transition-state theory on r²SCAN+rVV10 with PBEsol's prefactor predicts that a single Pt adatom on Pt(110) (remark: this method missed its lab check on barriers; the slab's magnetism may be an artefact) has a surface-diffusion hop rate per path, lowest-barrier direction, 25 °C of 2.4e-06 s⁻¹, a surface-diffusion hop rate per path, lowest-barrier direction, 100 °C of 0.0098 s⁻¹, a surface-diffusion hop rate per path, lowest-barrier direction, 250 °C of 130 s⁻¹ and a surface-diffusion hop rate per path, lowest-barrier direction, 400 °C of 24000 s⁻¹.
HSE06//r²SCAN+rVV10 gives a rearranged form of bare monoclinic HfO2(001), after replacing 8.5 O per nm² by S (1.05 nm² cell) (remark: a rebuilt layer, which a real surface needn't reach) a shift of the vacuum level from the unmodified surface, relative to the potential deep in the slab of 0.92 eV.
HSE06 on r²SCAN+rVV10 geometries gives monolayer H-MoTe2 on a polar monolayer of α-In2Se3-type Ga2S3 (1×1 on 1×1 cells, the polar layer strained to fit, as the polar layer's dipole switches from away from H-MoTe2 to toward it) (remark: not checked against measurements) a change in the valence band offset (H-MoTe2's edge minus the polar layer's) of -1.611 eV and a change in the mean electrostatic potential at H-MoTe2's atoms relative to the polar layer's of 1.596 V.
ωB97M-V/SMD//B3LYP-D4 with no outer waters gives aqueous [Ru(NO3)(H2O)5]²⁺ (octahedral, doublet, ligand bound by 1 O; ligand, in any protonation state: nitrate) a net atomic charge of ruthenium from intrinsic atomic orbitals of 1.43 e, a total IAO charge on coordinated NO3 of -0.61 e, a mean net charge per inner-sphere water molecule in the intrinsic atomic orbital basis of 0.24 e, a partial charge on the most positive H atom from intrinsic atomic orbital analysis of 0.458 e and a spin population on Ru of 0.91.
DD-PBE0 on HSE06 geometries gives an Al substitutional on Sn in rutile SnO2 (charge 0, spin 1/2, about C2v symmetry, nucleus: Sn with 6 O at 2.03 to 2.21 Å, 2.21 Å from the atom with the most spin, mean of 2 alike) a N↑ − N↓ in the atom's Voronoi cell of -0.006 electrons.
RPBE gives interstitial F (F_i) diffusion in Co in #225 (ferromagnetic, at the highest saddle for diffusion in three dimensions, F next to 7 Co) (remark: rough, from a coarse k-mesh) a defect relaxation volume of 15.4 Å3.
ωB97M-V/SMD//B3LYP-D4 with 12 explicit outer waters gives aqueous [Ni(C2H2N3)(H2O)5]⁺ (octahedral, triplet, ligand bound by 1 ring N; ligand, in any protonation state: 1,2,3-triazole) a summed IAO partial charge of the outer waters of 0.21 e.
HSE06 gives a pair made of interstitial O and an As substitutional on Si in 4H-SiC (4H polytype, charge 0, spin 1/2, on the quasi-cubic site of Si, about C1 symmetry, nucleus: O with 1 C at 1.38 Å and 2 Si at 1.63 to 2.06 Å, part of the defect, 1.63 Å from the atom with the most spin) (remark: this charge is never the stable one; probably depends on the cell's size) a smallest-magnitude principal value of the ¹⁷O hyperfine tensor of -40.6 MHz, a principal component of A(¹⁷O) with the second-largest magnitude of -40.8 MHz, a principal component of A(¹⁷O) with the largest absolute value of -42.0 MHz and a core correction A_1c to the ¹⁷O Fermi-contact hyperfine coupling of -0.89 MHz.
RPBE//rev-vdW-DF2 gives the reaction Ru(EtCp)(dmpd)* → Ru(dmpd)* + (EtCp)* on Ru(0001) precovered with 0.6 (EtCp) per nm² (1.59 nm² cell, dmpd: 2,4-dimethylpentadienyl) (remark: any barrier to entering the layer is left out; DFT didn't follow the whole path; the saddle is mainly another motion than the bond's breaking) an E_TS − E(gas-phase reactant) of 2.27 eV.
scalar-relativistic r²SCAN predicts that an isolated Mg⁰–Br⁰ atom pair (lowest electronic state found, classical scattering by the repulsive part of the potential, Br striking Mg at rest, by laboratory energy) (remark: not checked against measurements; the basis may hold a barely bound electron too tightly) has a nuclear stopping cross section at 1286 eV of 863 eV Å², a nuclear stopping cross section at 4288 eV of 1430 eV Å² and a nuclear stopping cross section at 12863 eV of 1950 eV Å².
rev-vdW-DF2 predicts that an ordered monolayer of the alkyne C10H18 (R-C≡CH → RCC* + ½ H2, R = octyl) on clean TiN(100) surface (3.2 molecules per nm², 2 per cell) (remark: this kind of calculation missed its lab check; such tilts were far too large) has a tail tilt ⟨θ⟩ from the surface normal of 57.5 °.
rev-vdW-DF2//r²SCAN+rVV10 predicts that the reaction Si-H* + SiH3(NSi2H6) → Si-SiH3* + disilazane on H-passivated Si(100)-2×1 with each dimer atom bonded to one H (1.18 nm² cell) (remark: r2SCAN+rVV10 missed its lab check on barriers) has an activation barrier relative to the adsorbed state of 1.53 eV and an E_TS relative to the separated reactants of 1.09 eV.
PBE0-D3(BJ)//ωB97X-D3(BJ) gives the gas-phase protolysis BBr3 + N2H4 → BBr2NHNH2 + HBr a molar reaction enthalpy Δ_rH at T = 298 K of -76.6 kJ mol⁻¹.
r²SCAN+rVV10 predicts that a wurtzite-phase Al0.67Sc0.33N(0001) layer between two platinum (111) contacts held at the same potential (8 cation planes thick, ordered alloy with zigzag chains of the rarer cation, fcc Pt strained to fit the film, single domain, with 1 N added for each outermost cation at its top interface, polarized away from the top interface, planes counted from the interface that the polarization points away from) (remark: not checked against measurements; an interface reacted) has a polar cation–anion off-centring along the film normal in cation layer 7 of 0.50 Å and a polar cation–anion off-centring along the film normal in cation layer 8 of 0.55 Å.
r²SCAN + Landauer transport predicts that interstitial B at the Σ3 (112)[1-10] symmetric tilt grain boundary in fluorite CoSi2 (0.96 solute atoms per nm²) (remark: this method missed its lab check on pure metals' clean boundaries; may not be converged) has an additional specific resistance due to the solute of 0.11 fΩ m², a resistance–area product (RA) of 1.82 fΩ m², a mean electron reflectivity of 59.6 % and an area-normalised Landauer conductance, G/A of 0.3273 ×10¹⁵ S/m².
scalar-relativistic r²SCAN gives an isolated pair of neutral S and Xe atoms (lowest electronic state found) a HOMO energy at 1.2 Å of -4.50 eV, a HOMO energy at 1.3 Å of -4.63 eV, a HOMO energy at 1.4 Å of -4.79 eV, a HOMO energy at 1.5 Å of -4.95 eV, a HOMO energy at 1.6 Å of -5.11 eV and a HOMO energy at 1.8 Å of -5.35 eV.
rev-vdW-DF2 predicts that an ordered monolayer of the thiol C8H18S (R-SH → RS* + ½ H2, R = octyl) on bare Ir(111) (4.49 molecules per nm², 2 per cell) (remark: not checked against measurements) has a substrate workfunction (WF) before SAM deposition of 5.79 eV.
HSE06 ΔSCF on r²SCAN geometries gives a Zn atom (neighbours O at 1.90, 1.93, 1.94 and 2.05 Å; nearest metal Zn at 2.81 Å; 3.14 Å from the defect) at interstitial H (charge +1; as a hydroxyl; nearest metals Zn at 2.3 Å, Zn at 2.5 Å, In at 2.7 Å, Zn at 2.7 Å and In at 2.9 Å) in amorphous In-Zn oxide (In:Zn = 1:1) (remark: not checked against measurements; a learned potential made the glass; includes a lasting rearrangement of the glass; without the cell's charged background, about 0.2 eV higher per unit of positive charge) a Zn 2p BE shift vs. mean Zn BE of the defect-free film of 0.19 eV.
HSE06 on r²SCAN geometries predicts that a Ga atom (neighbours O at 1.88, 1.92, 1.96, 1.97 and 1.98 Å; nearest metal Ga at 2.87 Å; 4.31 Å from the defect) at an O vacancy (charge +1; the missing O was bonded to 3 In; nearest metals In at 2.0 Å, In at 2.2 Å, In at 2.8 Å, Ga at 3.3 Å and Ga at 3.9 Å) in amorphous In-Ga-Zn oxide (In:Ga:Zn = 1:2:1) (remark: not checked against measurements; a learned potential made the glass; this method's Ga and In couplings were 30 to 70% too small in two measured radicals; the isotropic part lacks core polarization; this form is never the stable one in HSE06) has an a_iso for ⁶⁹Ga of 73.1 MHz, a gallium-69 principal hyperfine value of least magnitude of 71.6 MHz, an intermediate-magnitude principal value of the ⁶⁹Ga hyperfine tensor of 72.4 MHz and a ⁶⁹Ga hyperfine principal value (largest in magnitude) of 75.4 MHz.
r²SCAN + T-matrix and Boltzmann transport gives a Ga substitutional on Al in AlAs (neutral, 1e20 defects/cm³) (remark: this method missed its lab check) an average inverse relaxation time for phonon-defect scattering at 0.5 THz of 0.0054 ns⁻¹, an average inverse relaxation time for phonon-defect scattering at 1 THz of 0.11 ns⁻¹, an average inverse relaxation time for phonon-defect scattering at 1.5 THz of 0.85 ns⁻¹, an average inverse relaxation time for phonon-defect scattering at 2 THz of 6.4 ns⁻¹, an average inverse relaxation time for phonon-defect scattering at 3 THz of 32 ns⁻¹ and an average inverse relaxation time for phonon-defect scattering at 4 THz of 17 ns⁻¹.
HSE06 ΔSCF gives a Si atom (bonded to 1 O at 1.65 Å and 3 Si at 2.32 to 2.41 Å; 4.0 Å from the defect's centre; 2.7 Å into the Si from the interface) at a regular Si-Si bond with added H (charge -1; 1.6 Å into the Si from the interface) in a stack of SiO2 on Si(001) (model 2) (remark: atoms' shifts narrowly missed their lab check; one small model of the interface; the frozen core made Si's shifts 12% too large in test molecules) a BE(Si 2p) − mean BE(Si 2p inside defect-free Si) of 0.38 eV.
r²SCAN+rVV10 gives a free-standing Hf0.5Zr0.5O2 slab (parent phase: tetragonal P42/nmc, orientation: (112), cation layers: 7) (indexed on a 3.6 × 3.6 × 5.2 Å cell, Hf and Zr in alternate planes, bare) (remark: not checked against measurements; the film left that phase as it relaxed, and what it became depends on the search) a ⟨M–O⟩ bond length of 2-coordinated surface O atoms of 2.01 Å, a mean QTAIM charge of surface O with 2 nearest-neighbour cations of -1.26 e, a ⟨M–O⟩ bond length of 3-coordinated surface O atoms of 2.11 Å and a mean QTAIM charge of surface O with 3 nearest-neighbour cations of -1.31 e.
LAK on r²SCAN geometries gives a Zn atom (bonded to 4 O; 3.95 Å from the defect) at an O vacancy holding one H (charge +1; as H on metal; the missing O was bonded to 1 In, 1 Ga and 2 Zn; nearest metals Zn at 2.0 Å, Zn at 2.0 Å, In at 2.5 Å, Ga at 2.9 Å and Ga at 3.2 Å) in amorphous In-Ga-Zn oxide (In:Ga:Zn = 3:1:2) (remark: such values missed their lab check; a learned potential made the glass) a QCC C_Q for Zn-67 of 27.6 MHz.
transition-state theory on ωB97M(2)//PBE0-D3(BJ) gives the gas-phase reaction SiH2Me2 → SiHMe + CH4 (remark: not checked against measurements) a base-10 logarithm of the high-pressure limiting rate constant (in s⁻¹) at 200 °C of -21.1, a base-10 logarithm of the high-pressure limiting rate constant (in s⁻¹) at 300 °C of -14.9 and a base-10 logarithm of the high-pressure limiting rate constant (in s⁻¹) at 400 °C of -10.6.